Computed values

Formula	Space group	System	Functional	Mean density of states in a window of roughly ±0.4 eV centred on EF [states/eV per atom]
NbCrN	P4/nmm	-	r²SCAN	0.376
SrAg2AlSb	I4mm, tetragonal	Ba-for-Sr substitution, 1 in 5	GGA-PBEsol	0.292
TiNbS4	Cmmm, orthorhombic	P-for-S substitution (next to 2 Nb and 1 Ti), 1 in 16	r²SCAN	0.322
LaRu4P12	Im-3	Ir substituting for Ru, 1 in 8	GGA-PBEsol	0.181